Computed values

formula, case, functional, potential energy change ΔV at 2.19 fs along the trajectory [eV], potential energy change ΔV at 4.73 fs along the trajectory [eV], potential energy change ΔV at 7.45 fs along the trajectory [eV], potential energy change ΔV at 12.22 fs along the trajectory [eV], potential energy change ΔV at 19.29 fs along the trajectory [eV]
(110)-oriented molybdenum with 7.2 × 10¹⁴ hydrogen atoms/cm² added to its bare surface, "recoil ejection of H from the surface, 3.318 eV primary knock-on atom H in the topmost position, 3 H–Mo bonds to the slab, directed along the normal toward vacuum, 0.84 nm² cell, 0 K, one simulation", r²SCAN molecular dynamics, 0.51, 1.52, 2.33, 2.88, 3.08